At the r²SCAN+U level, CsBa2UO5 (space group Immm) shows a mean Bader charge (Cs) of 0.83 e, a mean Bader charge (Ba) of 1.54 e, a mean Bader charge (U) of 2.74 e and a mean Bader charge (O) of -1.33 e.
At the r²SCAN+rVV10 level, Na3PaPu3Se8 (space group R-3m) shows a mean Bader charge (Na) of 0.86 e, a mean Bader charge (Pa) of 2.10 e, a mean Bader charge (Pu) of 1.73 e and a mean Bader charge (Se) of -1.23 e.
At the r2SCAN level, ordered Nb2Sn0.5Ge0.5C (space group P-6m2) shows a mean Bader charge (Nb) of 1.33 e, a mean Bader charge (Sn) of -0.67 e, a mean Bader charge (Ge) of -0.92 e and a mean Bader charge (C) of -1.87 e.
According to r2SCAN, Zr3Co2Zn9 (space group Immm) has a mean Bader charge (Zr) of 1.47 e, a mean Bader charge (Co) of -0.47 e and a mean Bader charge (Zn) of -0.38 e.
At the r2SCAN level, K2Co3S4 (space group Fddd) shows a mean Bader charge (K) of 0.82 e, a mean Bader charge (Co) of 0.54 e and a mean Bader charge (S) of -0.82 e.
At the r²SCAN+rVV10 level, Sr6TeSe5 (space group C2/m) shows a mean Bader charge (Sr) of 1.50 e, a mean Bader charge (Te) of -1.46 e and a mean Bader charge (Se) of -1.51 e.
According to r²SCAN+rVV10, La4Bi2SeS (space group Imma) has a mean Bader charge (La) of 1.55 e, a mean Bader charge (Bi) of -1.57 e, a mean Bader charge (Se) of -1.50 e and a mean Bader charge (S) of -1.54 e.
At the r²SCAN+rVV10 level, PtAu2F6 (space group P2_1/c) shows a mean Bader charge (Pt) of 1.99 e, a mean Bader charge (Au) of 0.69 e and a mean Bader charge (F) of -0.56 e.
According to r2SCAN, Sc6Cu5Au (space group Cmmm) has a mean Bader charge (Sc) of 1.52 e, a mean Bader charge (Cu) of -1.42 e and a mean Bader charge (Au) of -2.02 e.
At the r²SCAN+U level, SrLaMnNbO6 (space group Pc) shows a mean Bader charge (Sr) of 1.62 e, a mean Bader charge (La) of 2.16 e, a mean Bader charge (Mn) of 1.55 e, a mean Bader charge (Nb) of 2.81 e and a mean Bader charge (O) of -1.36 e.
According to r2SCAN, NiAl2Si (space group Pnma) has a mean Bader charge (Ni) of -2.62 e, a mean Bader charge (Al) of 1.82 e and a mean Bader charge (Si) of -1.01 e.
At the r2SCAN level, BaCa4Co2N4 (space group P4/ncc) shows a mean Bader charge (Ba) of 1.30 e, a mean Bader charge (Ca) of 1.43 e, a mean Bader charge (Co) of 0.05 e and a mean Bader charge (N) of -1.78 e.
At the r2SCAN level, FeRu5Al6 (space group Immm) shows a mean Bader charge (Fe) of -0.11 e, a mean Bader charge (Ru) of -2.36 e and a mean Bader charge (Al) of 1.99 e.
At the r2SCAN level, Li14Mn2Se9 (space group P-3) shows a mean Bader charge (Li) of 0.88 e, a mean Bader charge (Mn) of 1.05 e and a mean Bader charge (Se) of -1.61 e.
According to r2SCAN, ScMn2B4 (space group Immm) has a mean Bader charge (Sc) of 1.56 e, a mean Bader charge (Mn) of 0.72 e and a mean Bader charge (B) of -0.75 e.
According to r²SCAN+rVV10, KMgAs (space group P4/nmm) has a mean Bader charge (K) of 0.75 e, a mean Bader charge (Mg) of 1.58 e and a mean Bader charge (As) of -2.32 e.
According to r2SCAN, Ca2AuN (space group R-3m) has a mean Bader charge (Ca) of 1.41 e, a mean Bader charge (Au) of -0.85 e and a mean Bader charge (N) of -1.97 e.
According to r2SCAN, NdTl3 (space group Pm-3m) has a mean Bader charge (Nd) of 1.37 e and a mean Bader charge (Tl) of -0.46 e.
At the r2SCAN level, Co2RhSe4 (space group P-1) shows a mean Bader charge (Co) of 0.59 e, a mean Bader charge (Rh) of 0.30 e and a mean Bader charge (Se) of -0.37 e.
According to r²SCAN+rVV10, C5H5BrCuN3O2 (space group P21/c) has a mean Bader charge (Cu) of 0.54 e, a mean Bader charge (C) of 0.41 e, a mean Bader charge (O) of -0.53 e, a mean Bader charge (N) of -0.77 e, a mean Bader charge (H) of 0.27 e and a mean Bader charge (Br) of -0.56 e.
At the r2SCAN level, K2H7P3O9 (space group P-1) shows a mean Bader charge (K) of 0.90 e, a mean Bader charge (H) of 0.13 e, a mean Bader charge (P) of 3.66 e and a mean Bader charge (O) of -1.52 e.
According to r2SCAN, Na8SnSi6O18 (space group R-3m) has a mean Bader charge (Na) of 0.89 e, a mean Bader charge (Sn) of 2.70 e, a mean Bader charge (Si) of 3.32 e and a mean Bader charge (O) of -1.65 e.
According to r²SCAN+rVV10, MgSb4Se7 (space group P-3m1) has a mean Bader charge (Mg) of 1.67 e, a mean Bader charge (Sb) of 1.00 e and a mean Bader charge (Se) of -0.81 e.
At the r²SCAN+rVV10 level, K3SbS4 (space group I-43m) shows a mean Bader charge (K) of 0.82 e, a mean Bader charge (Sb) of 1.61 e and a mean Bader charge (S) of -1.02 e.
At the r2SCAN level, LiVMoO6 (space group Cm) shows a mean Bader charge (Li) of 0.93 e, a mean Bader charge (V) of 2.29 e, a mean Bader charge (Mo) of 2.82 e and a mean Bader charge (O) of -1.01 e.
At the r²SCAN+rVV10 level, La3Y2Se6 (space group R-3m) shows a mean Bader charge (La) of 1.53 e, a mean Bader charge (Y) of 1.93 e and a mean Bader charge (Se) of -1.41 e.
According to r2SCAN, NbVPt2 (space group Cmmm) has a mean Bader charge (Nb) of 1.17 e, a mean Bader charge (V) of 1.09 e and a mean Bader charge (Pt) of -1.13 e.
According to r2SCAN, Y3Ni2Au (space group P4/mmm) has a mean Bader charge (Y) of 1.57 e, a mean Bader charge (Ni) of -1.55 e and a mean Bader charge (Au) of -1.59 e.
At the r2SCAN level, KPdF5 (space group C2/c) shows a mean Bader charge (K) of 0.92 e, a mean Bader charge (Pd) of 1.91 e and a mean Bader charge (F) of -0.57 e.
At the r²SCAN+rVV10 level, NiVTe4 (space group C2/m) shows a mean Bader charge (Ni) of 0.11 e, a mean Bader charge (V) of 1.10 e and a mean Bader charge (Te) of -0.30 e.
According to r²SCAN+rVV10, Ba2BiInSe5 (space group Cmc21) has a mean Bader charge (Ba) of 1.46 e, a mean Bader charge (Bi) of 1.14 e, a mean Bader charge (In) of 1.09 e and a mean Bader charge (Se) of -1.03 e.
According to r2SCAN, YScS3 (space group Pnma) has a mean Bader charge (Y) of 2.06 e, a mean Bader charge (Sc) of 1.88 e and a mean Bader charge (S) of -1.31 e.